First-principles data

We ran rev-vdW-DF2 on MgAl2Te4 (space group R-3m) and found that its ΔE_f is -0.54 eV atom⁻¹.

We ran the Bethe-Salpeter equation (on r2SCAN's bands) on vacancy-ordered double perovskite Cs2TeCl6 (space group Fm-3m) (gap: HSE06) and found that its lowest singlet exciton binding energy from the Bethe–Salpeter equation is 0.845 eV, its splitting between the lowest singlet and the lowest bright exciton is 0.000 meV, its first bright exciton's total oscillator strength is 1.40 per nm³, its first bright exciton's oscillator strength in its most strongly absorbed polarisation is 1.4 per nm³ and its E(S_1) − E(T_1) is 1052.9 meV.